DFT-r2SCAN gives CdZn4Se2Te3 (R3m) (lattice fixed to that of CdZn4S2Te3) a lowest ω_opt(Γ) (< 0 if imaginary) of 25.01 cm⁻¹.